Simulation summary

## In3B5N8 [P3m1]
PBE+D3(BJ) results
formation energy from the elements: 0.19 eV atom⁻¹

## Hg [P6/mmm], -0.8% uniaxial strain along [0001]
DFT (PBE) results
theoretical bandgap energy: 0.00 eV
experiment: unstrained Hg (solid): band gap = 0 eV (a metal, no gap)